## monoclinic Cu₂NbOCl₄ (No. 12)
r²SCAN+D4 results
mass density: 4.03 g/cm^3

## O3-NaScO₂
DFT-r2SCAN results
static dielectric constant κ: 14.6

## tetragonal ZnInGa₃ (No. 107)
DFT-r2SCAN results
α²F-weighted log-average phonon energy from r2SCAN: 6.8 meV
intrinsic London penetration depth calculated with r²SCAN: 36 nm
coherence length ξ of the defect-free superconductor calculated with the r2SCAN functional: 190 nm
superconducting gap variation over the Fermi surface (r2SCAN): 58 %
r2SCAN-calculated λ × mean-squared phonon energy: 104 meV²

## orthorhombic LiLaPbSi (No. 63)
DFT-r2SCAN results
average volume per atom: 23.3 Å³/atom